According to DFT-PBE, GaAlAs2 [P3m1] (+0.75% biaxial strain in the (0001) plane) has an electron effective mass m* of 0.07 m_0.
At the DFT-r2SCAN level, matlockite-type BaFI [P4/nmm] shows an electron effective mass m* of 0.47 m_0.
At the DFT-PBE level, Zn₃CdMg₂O₆ [Cm, monoclinic] (+1% biaxial strain in (001), no Poisson relaxation) (remark: doubtful: the differences between the cells may be largely numerical noise or rounding) shows an electron effective mass m* of 0.20 m_0.
According to rev-vdW-DF2, ordered Cd₀.₅Zn₀.₅Se [P3̄m1, trigonal] has an electron effective mass m* of 0.11 m_0.
According to DFT-r2SCAN, K₃Sb₂Cl₉ [P321, trigonal] (+3% isotropic strain within the (0001) plane) has an electron effective mass m* of 0.96 m_0.
According to DFT-PBEsol, Sn3CO8 [C2] has an electron effective mass m* of 0.32 m_0.
According to DFT (LDA), TiSiO₄ [P6₃mc, hexagonal] (at the lattice parameters of SnSiO₄) has an electron effective mass m* of 3.04 m_0.
According to DFT-PBE, SnGe2C3 [Imm2] (remark: doubtful) has an electron effective mass m* of 0.31 m_0.